Computed values

cubic AgCu4Ta in F-43m, no. 216, fixed TaRhCu4 cell by PBEsol => Poisson's ratio (Voigt–Reuss–Hill average) 0.306, polycrystalline P-wave velocity 5.507 km/s, transverse acoustic velocity vT in polycrystalline form 2.913 km/s, elastic Debye temperature θD 418.5 K
rhombohedral Cu3Ni2Pd2 in R3m, no. 160 by r2SCAN => ρ 9.975 g/cm³, mean nearest-neighbor separation 2.518 Å, cell length a 2.627 Å, c 43.54 Å, average of the 12 shortest interatomic distances from the Cu site 2.595 Å
tetragonal Fe2NbV3 in P4/mmm, no. 123 by LDA => net magnetization 0.17 Bohr magnetons per atom
Ge2SeTe, isolated sheet, +3% uniaxial strain along the shortest lattice vector by LDA (remark: doubtful) => EA 4.03 eV
tetragonal AgFRaS in P4/nmm, no. 129, uniaxial [001] strain of +3% by r2SCAN => cell volume per atom 22.6 A^3/atom
monoclinic PSbSiZn in Cc, no. 9, fixed ZnSiPAs cell by PBEsol => transverse acoustic velocity vT in polycrystalline form 2.899 km/s, elastic Debye temperature θD 356.9 K
rhombohedral Hf3Ru4Sb in R-3m, no. 166 by BEEF-vdW => D(E) averaged from about 0.2 eV below to about 0.2 eV above EF 0.860 states/eV per atom
Cs4RbAuO2Te in P4/mmm by r2SCAN => cell volume per atom 38.2 A^3/atom
hexagonal GaGdRh in P-62m, no. 189 by OFR2 => D(E) averaged from about 0.2 eV below to about 0.2 eV above EF 0.641 states/eV per atom, degree of spin polarisation around EF -4.62 %, largest local magnetic moment (spin contribution) 6.680 Bohr magnetons
trigonal BGaN2 in P3m1, no. 156, +2% biaxial strain parallel to (0001) by LDA => theoretical band gap 3.45 eV
tetragonal F2GaH4Lu in I4/mmm, no. 139 by r2SCAN => ΔEf -1.23 eV atom⁻¹
monoclinic AlNb2TaV2 in C2/m, no. 12, [001]–[010] shear strain: +3% by r2SCAN => mean nearest-neighbor separation 2.647 Å, shortest center-to-vertex distance in the Ta coordination polyhedron 2.517 Å, largest Ta–ligand distance in the first coordination shell 3.079 Å
tetragonal Al2PtRu in P4/mmm, no. 123 by LDA (remark: without LO-TO splitting) => highest Γ-point phonon frequency 343 cm^-1
cubic Ba3O5Sn in P-43m, no. 215 by r2SCAN (remark: doubtful: the cell is unstable against strain in DFT) => polycrystalline P-wave velocity 4.011 km/s, transverse acoustic velocity vT in polycrystalline form 1.512 km/s, elastic Debye temperature θD 186.2 K
HgZn5S5Se in P3m1 by PBEsol => effective mass of electrons 0.13 mₑ
Tl2O (dithallium oxide), isolated sheet by HSE06 => theoretical band gap 1.47 eV
hexagonal MoS2 (molybdenum(IV) sulfide) in P63mc, no. 186 by rev-vdW-DF2 => D(E) averaged from about 0.2 eV below to about 0.2 eV above EF 0.411 states/eV per atom
trigonal CS2 (carbon bisulfide) in P-3m1, no. 164 by LDA => cell volume per atom 13.3 A^3/atom
tetragonal ReTa4 in I4/m, no. 87 by r2SCAN => cell volume per atom 17.3 A^3/atom
hexagonal Ag2PSbSr2 in P-6m2, no. 187, +3% biaxial strain parallel to (10-10) by HSE06 => cell volume per atom 27.3 A^3/atom
trigonal Mg4SSe3 in P3m1, no. 156 by PBEsol => B0 50 GPa
monoclinic Ag4AuCuSn4 in Pm, no. 6, +1% (100) biaxial strain, out-of-plane dimension fixed by r2SCAN => theoretical band gap 0.00 eV
triclinic La2PdPtY3 in P-1, no. 2, -0.75% biaxial strain parallel to (001) by PBEsol => cell volume per atom 26.8 A^3/atom
trigonal NbSe4Te2V2 in P3m1, no. 156, spin polarization neglected by LDA => theoretical band gap 0.00 eV
tetragonal Fe5Pt2Rh in I4/mmm, no. 139, +2% biaxial strain parallel to (001) by LDA => theoretical band gap 0.00 eV
tetragonal AuC4CuK2 in P4/mmm, no. 123 by LDA => theoretical band gap 1.57 eV
V3W5 in Im-3m by MACE-MPA-0 (machine-learned potential) => Hill-averaged shear modulus GH 97.19 GPa, polycrystalline Young's modulus (Hill) 264.3 GPa, stiffness matrix element C11 493.8 GPa, stiffness matrix element C12 223.6 GPa, stiffness matrix element C44 77.78 GPa, Poisson's ratio (Voigt–Reuss–Hill average) 0.360
orthorhombic Al3As2InN2 in Cmm2, no. 35 by HSEsol => D(E) averaged from about 0.2 eV below to about 0.2 eV above EF 0.177 states/eV per atom
HfTiO4 in P-421m, +1.6% biaxial strain in the (001) plane, other dimensions held by WC => theoretical direct band gap 2.487 eV
orthorhombic C2H6Cl5SeTa in Cmc21, no. 36, +2% (001) biaxial strain, out-of-plane dimension fixed by r²SCANh => theoretical direct band gap 3.285 eV
monoclinic C5H4I2OS2 in C2/c, no. 15 by SevenNet-0+D3(BJ) (machine-learned potential) => B0 16 GPa
cubic Co3Ga in Pm-3m, no. 221, +2% biaxial strain parallel to (001) by SevenNet-l3i5 (machine-learned potential) => strain energy Es 2.112 meV per atom, average in-plane stress (tensile positive) 1.347 GPa